Within r²SCAN+rVV10, one Ti atom adsorbed on the Ir(111) slab with an applied equibiaxial tensile strain of 1.5% is found to have a nearest Ir neighbor distance at the minimum-energy binding site of 2.37 Å, a Δz from the clean surface's topmost atom, at the most stable binding site of 1.73 Å, a QTAIM (Bader) charge at the minimum-energy site of 1.34 e, an absolute value of the Hirshfeld-projected spin moment on the adatom, most stable site of 0.00 Bohr magnetons and a ΔE_hcp-fcc of -0.302 eV.